| crystal | case | theory | remark | result |
|---|---|---|---|---|
| am-InGaZnO₄ with a surface OH concentration of 6.9 per nm² | surface Ga atom (bonded to 4 O, and to O of the adsorbate; 2.3 Å below the adsorbate-free surface's top heavy atom) beside intact adsorbed MeOH, surface coverage 0.86 nm⁻² | HSE06 ΔSCF on r2SCAN+rVV10 geometries | its lab check passed, but had no case like this; one small patch, and a learned potential made the glass; the surface is metastable, as it has a lower form; its calibration, in a metal, may not carry over; at best metastable, as a reacted form is lower | binding energy E_b of the gallium 2p3/2 level with respect to the vacuum level of the surface without adsorbates (calibrated to one measured line) 1122.43 eV |
| amorphous Al2O3 with 7.2 F per nm² | Ga atom (in C2H6Ga; bonded to 2 C, and to F of the surface) of reacted GaMe3 (split into C2H6Ga (on F) and CH3 (on Al)), coverage 0.90 per nm² | r2SCAN ΔSCF on r2SCAN+rVV10 geometries | its lab check passed, but had no case like this; one small patch, and a learned potential made the glass; the surface is metastable, as it has a lower form; its calibration, in a metal, may not carry over; other products may be lower | binding energy E_b of the gallium 2p3/2 level with respect to the vacuum level of the surface without adsorbates (calibrated to one measured line) 1125.54 eV |
| hydroxylated (010) surface of β-Ga₂O₃ with OH densities of 5.8 nm⁻² (terminal) and 5.8 nm⁻² (bridging) | surface Ga atom (bonded to 4 O, and to N of the adsorbate; 1.8 Å below the adsorbate-free surface's top heavy atom) beside the adsorbed product of the step OH* + aniline → NHPh* + H2O, surface coverage 0.73 nm⁻² | PBEsol ΔSCF on r2SCAN+rVV10 geometries | its lab check passed, but had no case like this; its calibration, in a metal, may not carry over; the product may have lower forms | binding energy E_b of the gallium 2p3/2 level with respect to the vacuum level of the surface without adsorbates (calibrated to one measured line) 1121.99 eV |
| (101)-oriented α-cristobalite SiO₂ with a single-silanol surface concentration of 4.9 × 10¹⁴ cm⁻² | Ga atom (in CH4GaO; bonded to O and C, and to 2 O of the surface) of the adsorbed product of the step O-GaMe2* + H2O → O-GaMe(OH)* + CH4 (earlier: GaMe3 binds at O-H and loses Me as CH4), surface coverage 0.61 nm⁻² | HSE06 ΔSCF on r2SCAN+rVV10 geometries | its lab check passed, but had no case like this; its calibration, in a metal, may not carry over; the product may have lower forms | binding energy E_b of the gallium 2p3/2 level with respect to the vacuum level of the surface without adsorbates (calibrated to one measured line) 1123.73 eV |
| clean GaAs(110) slab | surface Ga atom (bonded to 3 As, and to O of the adsorbate; 0.5 Å below the adsorbate-free surface's top heavy atom; one of 2 alike) beside the adsorbed product of the step MoO2Cl2 → MoO2Cl* + Cl*, surface coverage 0.74 nm⁻² | r2SCAN ΔSCF on r2SCAN+rVV10 geometries | its lab check passed, but had no case like this; its calibration, in a metal, may not carry over; the product may have lower forms | binding energy E_b of the gallium 2p3/2 level with respect to the vacuum level of the surface without adsorbates (calibrated to one measured line) 1121.90 eV |
| β-Si₃N₄ (0001) with surface densities of 6.0 nm⁻² for NH₂ and 6.0 nm⁻² for NH | Ga atom (bonded to 3 Cl, and to N of the surface) of intact adsorbed GaCl3, surface coverage 0.67 nm⁻² | PBEsol ΔSCF on r2SCAN+rVV10 geometries | its lab check passed, but had no case like this; its calibration, in a metal, may not carry over | binding energy E_b of the gallium 2p3/2 level with respect to the vacuum level of the surface without adsorbates (calibrated to one measured line) 1122.22 eV |
| pristine iridium (111) substrate | Ga atom (bonded to 3 Cl, and to Ir of the surface) of intact adsorbed GaCl3, surface coverage 0.98 nm⁻² | r2SCAN ΔSCF on r2SCAN+rVV10 geometries | its lab check passed, but had no case like this; its calibration, in a metal, may not carry over; at best metastable, as a reacted form is lower | binding energy E_b of the gallium 2p3/2 level with respect to the Fermi energy after calibration to one experimental line 1116.79 eV |
| Ru(0001), with a quarter layer of O in hcp hollows (2×2) | Ga atom (in ClGa; bonded to Cl, and to 3 Ru of the surface) of reacted GaCl3 (split into ClGa (on Ru) and 2 × Cl (on Ru)), coverage 0.99 per nm² | PBEsol ΔSCF on r2SCAN+rVV10 geometries | its lab check passed, but had no case like this; its calibration, in a metal, may not carry over; other products may be lower | binding energy E_b of the gallium 2p3/2 level with respect to the Fermi energy after calibration to one experimental line 1116.67 eV |